Compound; Symmetry; System; Theory; Remark; Mean electron mass [electron masses]; measured
rock-salt barium telluride; -; (001) in-plane biaxial strain of +1%; revPBE; doubtful; 0.29; -
Mg4Te3Se; Cm; -; DFT (PBEsol); -; 0.20; -
hexagonal lithium phosphide; P63/mmc; (11-20) in-plane biaxial strain of +1.5%; DFT (r2SCAN); -; 0.31; -
wurtzite AlN; P63mc; at 4.5 GPa; DFT (PBEsol); -; 0.31; -
CdHgS2; P-4m2; -; DFT (PBEsol); doubtful: the gap is so narrow that the bands may be inverted; 0.03; -
zinc-blende aluminium phosphide; F-43m; (001) in-plane biaxial strain of -1.5%; TPSS; -; 0.32; -
cubic indium zinc sulfide; Fd-3m; -; DFT (LDA); -; 0.11; -
CdZnSe2; P-4m2; -; DFT (LDA); -; 0.06; -
antifluorite lithium selenide; -; at 6 GPa; DFT (PBE); -; 0.35; -
Ga2AlAs3; I-4m2; -; PW91; -; 0.06; -
moissanite-6H (silicon carbide); -; -1.5% axial strain in the [0001] direction; PBE+D3(BJ); -; 0.44; unstrained SiC (6H, P63mc): electron mass 0.69 m_e
GaAlN2; R3m; -; rev-vdW-DF2; -; 0.22; -
Al2AsSb; P-4m2; at 3 GPa; WC; -; 0.16; -
Zn2STe; R3m; -; DFT (PBEsol); doubtful: the gap is so narrow that the bands may be inverted; 0.10; -
lithium arsenide; P63/mmc; -; DFT (r2SCAN); -; 0.30; -
Al3BN2P2; P-4m2; -; DFT (PBEsol); doubtful: the gap is so narrow that the bands may be inverted; 0.37; -